DFT results

formula	symmetry	functional	E_form [eV atom⁻¹]
NbCu4	I4/m	PET-OMat-S (machine-learned potential)	0.13
Ag2ZnGeS3Se	Cm	r2SCAN	-0.45